DFT results

* H-transfer step from adsorbed Ru(OH) to the Ru(10-15) surface, Ru(OH)* → RuO* + H*: optB88-vdW//rev-vdW-DF2 (remark: this method puts whole depositions too far uphill) energy of reaction with all species adsorbed separately -0.43 eV
* amorphous Mo65O35 (a-Mo65O35), generated by the melt-quench method, ionic motion neglected: r2SCAN + Kubo-Greenwood on PBEsol geometries (remark: this method missed its lab check on glasses; a learned potential made the glass) residual resistivity 223 μΩ·cm
* fluorinated α-Al2O3(0001), with 15.3 F per nm², reaction Al* + 3 F* + 2 SiBr4(g) → Al vacancy + AlFBr2(g) + 2 SiFBr3(g) at a top Al atom (originally bonded to 3 O and 3 F), 1.37 nm² cell: ωB97M-V//r2SCAN+rVV10 (remark: r2SCAN+rVV10 missed its lab check on which materials etch) overall reaction energy, normalized per atom removed 4.03 eV
* a-In–Ga–Zn–O with cation ratio In:Ga:Zn = 1:3:6, O atom (neighbours Ga at 1.79 Å (which has 3 O), Ga at 1.83 Å (4 O), Zn at 2.10 Å (5 O); 3.11 Å from the defect) at an O vacancy (charge +1; the missing O was bonded to 1 Ga and 3 Zn; nearest metals Zn at 2.1 Å, Zn at 2.2 Å, Zn at 2.5 Å, Ga at 2.5 Å and Ga at 3.1 Å): DFT (r2SCAN) (remark: not checked against measurements; a learned potential made the glass; this form is never the stable one in HSE06) isotropic ¹⁷O hyperfine constant a_iso -45.9 MHz, smallest-magnitude principal value of the ¹⁷O hyperfine tensor -32.4 MHz, principal ¹⁷O hyperfine coupling constant of intermediate magnitude -32.9 MHz, ¹⁷O hyperfine tensor eigenvalue of greatest magnitude -72.4 MHz